According to GGA-PBEsol, the band of the Ge-H stretch of GeH bonded to three Si (one mode per cell) at the reacting site after the step Cl* + H* → HCl(g) (with one atom from each of two neighbouring top atoms that aren't dimerised (SiH-Cl and GeH-H); each site atom also has an outer H) on otherwise hydrogen-saturated 2×1 silicon (001) surface (A_cell = 2.4 nm²) (remark: not checked against measurements; the product may have lower forms) has an infrared band strength per cell for out-of-plane polarisation of 20 km/mol.
According to r2SCAN+rVV10//rev-vdW-DF2, the Mo/Si-terminated tetragonal MoSi2(110) surface with an adsorbed NO layer (lateral cell area: 1.25 nm²) (remark: not checked against measurements; at best metastable in rev-vdW-DF2) has an average adsorption energy per adsorbate at a coverage of 0.8 nm⁻² (negative if bound) of -3.27 eV and an average adsorption energy per adsorbate at a coverage of 6.4 nm⁻² (negative if bound) of -2.51 eV.
At the r²SCAN level, enargite-type Cu3SbS4 (structure relaxed with r2SCAN, axes chosen so that a > b > c) (remark: its Fermi surface is small, so slight doping could change this greatly; it has a gap, or nearly one, in some functional, so may be no metal) shows a G/A (ballistic) across (001) of 0.00432 ×10¹⁵ S/m², a G/A (ballistic) across (100) of 0.00624 ×10¹⁵ S/m², a G/A (ballistic) across (010) of 0.00478 ×10¹⁵ S/m², a G/A (ballistic) across (110) of 0.00546 ×10¹⁵ S/m², a G/A (ballistic) across (101) of 0.00507 ×10¹⁵ S/m² and a G/A (ballistic) across (011) of 0.00450 ×10¹⁵ S/m².
At the r²SCAN level, an ordered alloy formed by replacing 1 out of every 8 Al atoms with Be in AlN (space group P63mc, hexagonal) (WZ structure, P3m1 Al7BeN8 cell, charge state q = 0, tension ∥ [0001], other σ_ij = 0) shows a relative change in volume ΔV/V_0 under 1% tensile strain of 0.4 %, a relative change in volume ΔV/V_0 under 2.5% tensile strain of 1.1 %, a relative change in volume ΔV/V_0 under 5% tensile strain of 2.5 %, a relative change in volume ΔV/V_0 under 7.5% tensile strain of 4.3 %, a relative change in volume ΔV/V_0 under 8.8% tensile strain of 5.2 % and a relative change in volume ΔV/V_0 under 10% tensile strain of 6.1 %.
At the r2SCAN with HSE06 band edges level, the aluminum interstitial in argutite (GeO2) (remark: a lower state may be missing; a further charge may be stable) shows a highest stable charge state of 3 e and a lowest stable charge state of 2 e.
According to HSE06 on r2SCAN geometries, a Ga atom (neighbours O at 1.82, 1.84, 1.88 and 1.93 Å; nearest metal Zn at 3.03 Å; 4.77 Å from the defect) at an O vacancy (charge +1; the missing O was bonded to 2 Ga and 1 Zn; nearest metals Ga at 1.8 Å, Ga at 2.0 Å, Zn at 2.6 Å, Zn at 3.0 Å and Zn at 3.4 Å) in amorphous Ga-Zn oxide (Ga:Zn = 1:5) (remark: a learned potential made the glass; this form is never the stable one in HSE06) has a local s spin magnetization inside the PAW sphere of 0.003 electrons, a p-projected spin density integrated over the atomic PAW sphere of 0.005 electrons and an on-site d spin population (PAW sphere) of 0.001 electrons.
At the PBE0-D3(BJ)//ωB97X-D3(BJ) level, the gas-phase ion-pair formation e⁻ + WHF5 → WHF4⁺ + F⁻ + e⁻ (remark: not checked against measurements) shows a thermochemical threshold E_th(0 K) of 9.96 eV.
According to r²SCAN, C on O's site next to interstitial H in monoclinic ZrO2 (space group P21/c) (charge -1, at a 4-fold site of O, C1 symmetry, local vibrational mode: the 2nd highest of 2, a bend or wag of H across its bond to C) (remark: the structure may be metastable in r2SCAN) has a harmonic frequency of 1007 cm-1.
According to GGA-PBEsol, an isolated Mo adatom on Ru(0001) with 25% Mn in the top layer (remark: the added element's arrangement is assumed) has a shortest interatomic distance to Ru at the equilibrium adsorption site (lowest in energy) of 2.33 angstrom, an adsorption height at the most stable site, measured from the clean surface's topmost atom of 1.67 angstrom, a q_Bader at the most stable adsorption site of 0.43 e and an absolute Hirshfeld spin moment of the adatom at its most stable site of 0.03 Bohr magnetons.
At the HSE level, Pt on Si's site in α-quartz SiO2 (space group P3221) (charge 0, spin 1, about C2 symmetry, nucleus: O with 2 Si at 1.61 to 1.62 Å, 4.22 Å from the atom with the most spin, mean of 2 alike) shows a ¹⁷O A-tensor eigenvalue of smallest magnitude of 1.08 MHz, a ¹⁷O A-tensor eigenvalue of intermediate magnitude of 1.18 MHz, a largest-magnitude principal value of the ¹⁷O hyperfine tensor of -3.49 MHz and a core-polarization contribution to the ¹⁷O isotropic hyperfine coupling constant of 1.21 MHz.
According to LDA on r2SCAN+rVV10 geometries, a shorted capacitor of wurtzite AlN (0001) between N-ended MoN(0001) electrodes (8 cation planes thick, NiAs-type MoN strained to fit the film, abrupt single-domain model) (remark: the same calculation in r2SCAN+rVV10 missed its lab check; an electrode reconstructed; includes any change in the interface's bonding) has a change in electron barrier height on polarisation reversal (pointing away from the electrode minus towards it) of -0.69 eV.
At the HSE06 ΔSCF level, an O atom (bonded to 3 Al at 1.76 to 1.98 Å; 2.6 Å from the defect's centre; 2.0 Å into the amorphous Al2O3 from the interface) at interstitial H (charge +1; 1.5 Å into the amorphous Al2O3 from the interface) in a stack of o-phase Hf0.5Zr0.5O2(100) on an amorphous Al2O3 layer (remark: atoms' shifts narrowly missed their lab check; one small model of the interface; the alloy is an ordered stand-in) shows a change in the same atom's O 1s binding energy on introducing the defect of 0.26 eV.
At the PBEsol + non-self-consistent spin-orbit coupling on rescaled r2SCAN geometries level, a free-standing 0.56 nm thick (10-10) film of MoP (space group P-6m2) (4 atomic layers, unlike faces with the top one P-terminated, 300 K, current along [1-210]) (remark: not checked against measurements) shows a ballistic electrical conductance per unit transverse length of 3.89 G₀/nm, a ballistic conductance per unit cross-sectional area of 0.542 ×10¹⁵ S/m², a bulk-normalized ballistic conductance per area of 0.864 and a conductivity relative to bulk at the same constant relaxation time of 0.545.
At the r²SCAN level, interstitial N in HfZrO4 (space group Pc) (polar orthorhombic phase, Hf and Zr in alternate (001) planes, charge +1, C1 symmetry, local vibrational mode: the only one) (remark: its lab check passed, but had no case like this) shows a ν_harm(¹⁵N) − ν_harm(¹⁴N) for isotopic substitution of the defect N of -22.5 cm-1 and a Δω_harm (¹⁶O → ¹⁸O at an O site 1.40 Å from the defect N) of -13.9 cm-1.
At the r2SCAN+rVV10 with PBEsol's Born charges and ε∞ level, TiO2 (anatase, 8 f.u.) with Ti partially replaced by 2 Ga and 2 Sb (lowest-energy config. found, stress = 0, SG P2, ideal anatase axes, a ≤ b, single domain, const. strain, T = 0 K) (remark: this method missed its lab check) shows a smallest eigenvalue of the static dielectric tensor of 13.8, a middle eigenvalue of the static dielectric tensor of 18.6 and a highest principal value of the static permittivity tensor of 26.6.
At the HSE level, the zinc interstitial in Al7BN8 (space group Cm, monoclinic) (ordered compound, μ_i set to the pure elements) (remark: a lower state may be missing; the guest may have taken a host atom's site; not checked against measurements) shows a formation energy at the VBM for charge state +1 of 1.20 eV.
According to RPBE on rescaled rev-vdW-DF2 geometries, one oxygen atom incorporated substitutionally on the titanium sublattice 1.3 Å beneath the C49-TiSi2(021) surface terminated by silicon (axes a < c < b, O relaxes off the site) (remark: the same calculation in rev-vdW-DF2 missed its lab check on pure metals; the real surface would probably be partly covered by its own adatoms) has a substitutional formation energy E_f (μ_O from gaseous H2O minus H2, μ_Ti from bulk solid Ti) of 2.07 eV and a segregation energy relative to the equivalent site 4.5 Å below the surface (negative if this site is favored) of -1.64 eV.
At the HSE06 on r2SCAN+rVV10 geometries level, HfO2:Co (Pca2₁, 6.25% cation-site substitution, 3.12% of O sites vacant for charge balance) (zero stress, single Hf30Co2O62 SQS cell, homogeneous polarization switching with polar and spacer layers interchanged) (remark: not checked against measurements) shows an activation barrier for ferroelectric switching of 68.1 meV per formula unit.
According to r2SCAN+rVV10, polar orthorhombic (Pca21) ZrO2 with Si on 6.25% of the cation sites (clamped to the polar phase's (001) plane at -3% biaxial strain, in its own lowest orientation, one quasi-random Zr30Si2O64 cell) (remark: not checked against measurements) has a pseudocubic lattice parameter, shortest axis of 4.897 angstrom, an intermediate axis length of the pseudocubic unit cell of 5.147 angstrom and a longest pseudocubic lattice constant of 5.351 angstrom.
At the ωB97M-V//ωB97X-D3(BJ) level, the gas-phase dissociative ionization e⁻ + Mo(EtCp)(CO) → Mo(CO) + EtCp⁺ + 2 e⁻ (remark: not checked against measurements; a ground state's spin is unsure) shows a thermochemical threshold E_th(0 K) of 12.06 eV.
According to RPBE//rev-vdW-DF2, MoOCl3(ads) on O-precovered Mo(110) with an O areal density of 5.3 × 10^14 cm⁻² (lateral cell area: 1.12 nm²) (remark: the same calculation in rev-vdW-DF2 missed its lab check on clean surfaces; it may split as it lands; an adsorbed state may be short-lived) has a change in adsorbate binding energy from the clean surface (positive = weakened, negative = strengthened) of 1.15 eV.
At the B2GP-PLYP-D3(BJ)//ωB97X-D3(BJ) level, gaseous Sb(SiMe3)2⁺ (singlet, cation of: bis(trimethylsilyl)antimony) (remark: a ground state's spin is unsure) shows a singlet–triplet electronic energy gap (E_T − E_S) of -0.02 eV.
At the r2SCAN + T-matrix and Boltzmann transport level, antimony replacing gallium in corundum-type Ga2O3 (defect charge q = 0, orientation-averaged) (remark: this method missed its lab check) shows a κ_lat(300 K) at a defect concentration of 1×10¹⁷ cm⁻³ of 16.3 W m⁻¹ K⁻¹, a κ_L at 300 K with 1 × 10¹⁸ defects/cm³ of 16.3 W m⁻¹ K⁻¹, a phononic thermal conductivity at 300 K with 1 × 10¹⁹ defects per cubic centimetre of 16.0 W m⁻¹ K⁻¹, a κ_latt(300 K) at a defect concentration of 1×10²⁰ cm⁻³ of 14.0 W m⁻¹ K⁻¹ and a lattice thermal conductivity (LTC) with 1 × 10^21 defects/cm^3 at T = 300 K of 8.71 W m⁻¹ K⁻¹.
At the r²SCAN level, an O atom (of a hydroxyl; neighbours Ga at 1.97 Å (which has 4 O), In at 2.23 Å (5 O), In at 2.58 Å (6 O); H at 0.993 Å; 0.99 Å from the defect) at interstitial H (charge -1; as a hydroxyl; nearest metals Ga at 2.3 Å, Ga at 2.5 Å, In at 2.7 Å, In at 2.9 Å and Ga at 2.9 Å) in amorphous InGaZnO4 cooled from the melt at 3 K/ps (remark: such values missed their lab check; a learned potential made the glass; it may ionize in a larger cell; metals trap two of the electrons, and in HSE06 such forms are almost never as stable as charge +1; includes a lasting rearrangement of the glass) shows an oxygen-17 quadrupolar coupling C_Q of 4.54 MHz and an EFG asymmetry parameter η of 0.68.